Simulation summary

gaseous TaF4(OiPr), name: tetrafluoro(isopropoxo)tantalum
functional: G0W0@ωB97X-D3(BJ)//ωB97X-D3(BJ)
remark: not checked against measurements
EB of occupied level 13 (numbered from the HOMO, degenerate levels grouped): 16.6 eV
EB of occupied level 14 (numbered from the HOMO, degenerate levels grouped): 16.8 eV
EB of occupied level 15 (numbered from the HOMO, degenerate levels grouped): 17.1 eV
EB of occupied level 16 (numbered from the HOMO, degenerate levels grouped): 17.8 eV
EB of occupied level 17 (numbered from the HOMO, degenerate levels grouped): 20.7 eV
EB of occupied level 18 (numbered from the HOMO, degenerate levels grouped): 23.5 eV

gaseous WHF4, name: tetrafluorohydridotungsten
functional: G0W0@ωB97X-D3(BJ)//ωB97X-D3(BJ)
remark: not checked against measurements
EB of occupied level 13 (numbered from the HOMO, degenerate levels grouped): 18.8 eV
EB of occupied level 14 (numbered from the HOMO, degenerate levels grouped): 36.1 eV
EB of occupied level 15 (numbered from the HOMO, degenerate levels grouped): 37.1 eV
EB of occupied level 16 (numbered from the HOMO, degenerate levels grouped): 38.2 eV

gaseous YH(OEt)2, name: diethoxohydridoyttrium
functional: G0W0@ωB97X-D3(BJ)//ωB97X-D3(BJ)
remark: not checked against measurements
EB of occupied level 13 (numbered from the HOMO, degenerate levels grouped): 32.7 eV

gaseous MoF3Cl, name: chlorotrifluoromolybdenum
functional: G0W0@ωB97X-D3(BJ)//ωB97X-D3(BJ)
remark: not checked against measurements
EB of occupied level 13 (numbered from the HOMO, degenerate levels grouped): 37.0 eV

gaseous W(OMe)3, name: trimethoxotungsten
functional: G0W0@ωB97X-D3(BJ)//ωB97X-D3(BJ)
remark: not checked against measurements
EB of occupied level 13 (numbered from the HOMO, degenerate levels grouped): 15.9 eV
EB of occupied level 14 (numbered from the HOMO, degenerate levels grouped): 15.9 eV
EB of occupied level 15 (numbered from the HOMO, degenerate levels grouped): 16.1 eV
EB of occupied level 16 (numbered from the HOMO, degenerate levels grouped): 17.0 eV
EB of occupied level 17 (numbered from the HOMO, degenerate levels grouped): 21.7 eV
EB of occupied level 18 (numbered from the HOMO, degenerate levels grouped): 22.3 eV

gaseous TaCl4(hfac), name: tetrachloro(hexafluoroacetylacetonato)tantalum
functional: G0W0@ωB97X-D3(BJ)//ωB97X-D3(BJ)
remark: not checked against measurements
EB of occupied level 13 (numbered from the HOMO, degenerate levels grouped): 14.5 eV
EB of occupied level 14 (numbered from the HOMO, degenerate levels grouped): 15.6 eV
EB of occupied level 15 (numbered from the HOMO, degenerate levels grouped): 16.1 eV
EB of occupied level 16 (numbered from the HOMO, degenerate levels grouped): 16.5 eV
EB of occupied level 17 (numbered from the HOMO, degenerate levels grouped): 16.6 eV
EB of occupied level 18 (numbered from the HOMO, degenerate levels grouped): 17.1 eV

gaseous SiClBr2, name: dibromochlorosilyl radical
functional: G0W0@ωB97X-D3(BJ)//ωB97X-D3(BJ)
remark: not checked against measurements
EB of occupied level 13 (numbered from the HOMO, degenerate levels grouped): 17.0 eV
EB of occupied level 14 (numbered from the HOMO, degenerate levels grouped): 17.5 eV
EB of occupied level 15 (numbered from the HOMO, degenerate levels grouped): 24.7 eV
EB of occupied level 16 (numbered from the HOMO, degenerate levels grouped): 25.0 eV
EB of occupied level 17 (numbered from the HOMO, degenerate levels grouped): 26.1 eV

gaseous SiBr(OMe)3, name: bromotrimethoxysilane
functional: G0W0@ωB97X-D3(BJ)//ωB97X-D3(BJ)
remark: not checked against measurements
EB of occupied level 13 (numbered from the HOMO, degenerate levels grouped): 22.7 eV
EB of occupied level 14 (numbered from the HOMO, degenerate levels grouped): 23.2 eV
EB of occupied level 15 (numbered from the HOMO, degenerate levels grouped): 24.0 eV
EB of occupied level 16 (numbered from the HOMO, degenerate levels grouped): 31.4 eV
EB of occupied level 17 (numbered from the HOMO, degenerate levels grouped): 32.1 eV